Calculated properties

formula; symmetry; theory; remark; energy of mixing from CsSnBi and RbSnBi in the P63mc structure [meV/atom]
Bi4Sn4Rb3Cs; Cm; SCAN+rVV10; doubtful: it includes the strain energy of another functional's geometry; 1.066